Simulation summary

compound, system, method, remark, restoring (binding) force on the ejecting fragment at 93.23 fs [eV/Å], restoring (binding) force on the ejecting fragment at 114.64 fs [eV/Å], restoring (binding) force on the ejecting fragment at 135.53 fs [eV/Å], restoring (binding) force on the ejecting fragment at 160.53 fs [eV/Å], restoring (binding) force on the ejecting fragment at 192.58 fs [eV/Å], restoring (binding) force on the ejecting fragment at 231.05 fs [eV/Å]
fluorinated monoclinic-HfO2(001) slab with 7.6 bridging F atoms/nm², "recoil ejection of Hf from the surface, kick 25° from the outward normal at a random open azimuth to the Hf atom, which has 4 Hf-O and 2 Hf-F bonds to the surface and lies 1.13 Å below the highest atom, 1.06 nm² cell at 0 K, one trajectory after a recoil of 30.67 eV, the departing fragment being the kicked atoms with any ligands that hung on them, less any that have broken away", r2SCAN molecular dynamics, "may be off, as the trajectory didn't conserve energy well", 0.73, -0.09, 4.98, 2.55, 0.53, 6.99